DFT results

r²SCAN gives Ca3Pt4Zn7 (C2/m) an average QTAIM charge of Ca of 1.42 e, an average QTAIM charge of Pt of -1.38 e and an average QTAIM charge of Zn of 0.18 e.

r²SCAN gives Fe3Co4Al (P4/mmm) an average QTAIM charge of Fe of 0.26 e, an average QTAIM charge of Co of -0.66 e and an average QTAIM charge of Al of 1.85 e.

r²SCAN gives LaMgGe2 (Pnma) an average QTAIM charge of La of 1.38 e, an average QTAIM charge of Mg of 1.50 e and an average QTAIM charge of Ge of -1.44 e.

r²SCAN gives Na5Sn2 (R-3m) an average QTAIM charge of Na of 0.75 e and an average QTAIM charge of Sn of -1.88 e.

r²SCAN+rVV10 gives C11H16N3O8P (P-1) an average QTAIM charge of C of -0.05 e, an average QTAIM charge of H of 0.13 e, an average QTAIM charge of P of 2.83 e, an average QTAIM charge of O of -0.68 e and an average QTAIM charge of N of 0.33 e.

r²SCAN gives Pd8Al2Bi (Cm) an average QTAIM charge of Pd of -0.54 e, an average QTAIM charge of Al of 1.83 e and an average QTAIM charge of Bi of 0.63 e.

r²SCAN+rVV10 gives K2CuNbS4 (Fddd) an average QTAIM charge of K of 0.84 e, an average QTAIM charge of Cu of 0.46 e, an average QTAIM charge of Nb of 1.82 e and an average QTAIM charge of S of -0.99 e.

r²SCAN predicts that Sr3Si5 (Fdd2) has an average QTAIM charge of Sr of 1.37 e and an average QTAIM charge of Si of -0.82 e.

r²SCAN predicts that Sr2Mg12Pd7 (P-6) has an average QTAIM charge of Sr of 1.35 e, an average QTAIM charge of Mg of 1.44 e and an average QTAIM charge of Pd of -2.86 e.

r²SCAN gives YNbRu2 (Fm-3m) an average QTAIM charge of Y of 1.54 e, an average QTAIM charge of Nb of 1.04 e and an average QTAIM charge of Ru of -1.29 e.

r²SCAN gives TlZnCrSe3 (P2_1/m) an average QTAIM charge of Tl of 0.62 e, an average QTAIM charge of Zn of 0.76 e, an average QTAIM charge of Cr of 1.26 e and an average QTAIM charge of Se of -0.88 e.

r²SCAN gives NiCu (I4_1/amd) an average QTAIM charge of Ni of -0.02 e and an average QTAIM charge of Cu of 0.02 e.

r²SCAN+rVV10 predicts that Ba6As2PTe (P21/c) has an average QTAIM charge of Ba of 1.22 e, an average QTAIM charge of As of -1.94 e, an average QTAIM charge of P of -1.93 e and an average QTAIM charge of Te of -1.50 e.

r²SCAN gives Ba2Mg3Pd2 (C2/m) an average QTAIM charge of Ba of 1.03 e, an average QTAIM charge of Mg of 1.02 e and an average QTAIM charge of Pd of -2.56 e.

r²SCAN gives LiCdZnF6 (P4_2nm) an average QTAIM charge of Li of 0.93 e, an average QTAIM charge of Cd of 1.60 e, an average QTAIM charge of Zn of 1.67 e and an average QTAIM charge of F of -0.70 e.

r²SCAN gives MoZn3 (Cmmm) an average QTAIM charge of Mo of 0.14 e and an average QTAIM charge of Zn of -0.05 e.

r²SCAN predicts that Mg2Au3 (Fdd2) has an average QTAIM charge of Mg of 1.62 e and an average QTAIM charge of Au of -1.08 e.

r²SCAN predicts that Hg2(CN2)Cl2 (P2_1/c) has an average QTAIM charge of Hg of 0.99 e, an average QTAIM charge of C of 1.82 e, an average QTAIM charge of N of -1.33 e and an average QTAIM charge of Cl of -0.57 e.

r²SCAN+rVV10 gives SbBO3 (Cc) an average QTAIM charge of Sb of 2.07 e, an average QTAIM charge of B of 2.42 e and an average QTAIM charge of O of -1.50 e.

r²SCAN+rVV10 gives C14H14CdO8 (P-1) an average QTAIM charge of Cd of 1.42 e, an average QTAIM charge of H of 0.23 e, an average QTAIM charge of C of 0.37 e and an average QTAIM charge of O of -1.23 e.

r²SCAN+rVV10 predicts that SrIBr2 (C2/m) has an average QTAIM charge of Sr of 1.58 e, an average QTAIM charge of I of -0.04 e and an average QTAIM charge of Br of -0.77 e.

r²SCAN+rVV10 gives simple cubic bismuth an average QTAIM charge of Bi of 0.00 e.

r²SCAN gives Y2Pd4Zn3 (Cmce) an average QTAIM charge of Y of 1.74 e, an average QTAIM charge of Pd of -0.95 e and an average QTAIM charge of Zn of 0.10 e.

r²SCAN predicts that ScPdAuZn (F-43m) has an average QTAIM charge of Sc of 1.67 e, an average QTAIM charge of Pd of -0.83 e, an average QTAIM charge of Au of -1.15 e and an average QTAIM charge of Zn of 0.31 e.

r²SCAN predicts that Ca2CuAu4Al3 (P-4m2) has an average QTAIM charge of Ca of 1.46 e, an average QTAIM charge of Cu of 0.03 e, an average QTAIM charge of Au of -1.98 e and an average QTAIM charge of Al of 1.65 e.

r²SCAN+rVV10 gives Na3AmI6 (C2) an average QTAIM charge of Na of 0.86 e, an average QTAIM charge of Am of 1.72 e and an average QTAIM charge of I of -0.72 e.

r²SCAN gives K2Zr(OH)6 (R-3) an average QTAIM charge of K of 0.87 e, an average QTAIM charge of Zr of 2.73 e, an average QTAIM charge of O of -1.34 e and an average QTAIM charge of H of 0.60 e.

r²SCAN gives Na2BaSi4 (Ima2) an average QTAIM charge of Na of 0.82 e, an average QTAIM charge of Ba of 1.32 e and an average QTAIM charge of Si of -0.74 e.

r²SCAN gives La6Al2C (Fm-3m) an average QTAIM charge of La of 0.93 e, an average QTAIM charge of Al of -1.76 e and an average QTAIM charge of C of -1.93 e.

r²SCAN gives Ti4VIr5 (Pmmm) an average QTAIM charge of Ti of 1.53 e, an average QTAIM charge of V of 1.25 e and an average QTAIM charge of Ir of -1.47 e.

r²SCAN gives YRh4Al8 (I4/mmm) an average QTAIM charge of Y of 1.65 e, an average QTAIM charge of Rh of -2.98 e and an average QTAIM charge of Al of 1.28 e.

r²SCAN predicts that Y2Cu2B2CN (P4mm) has an average QTAIM charge of Y of 1.88 e, an average QTAIM charge of Cu of -0.04 e, an average QTAIM charge of B of 0.43 e, an average QTAIM charge of C of -2.37 e and an average QTAIM charge of N of -2.16 e.